First-principles data

vacuum-separated HfO2 (001) slab containing 7 cation layers and constructed from the monoclinic structure (space group P21/c), zero adsorbate coverage by one-shot HSE06 on r2SCAN+rVV10 orbitals and geometries (remark: not checked against measurements) => γ_surf (mean of both faces) 1.6 J/m², energy with respect to the bulk monoclinic (P21/c) phase 380.9 meV per cation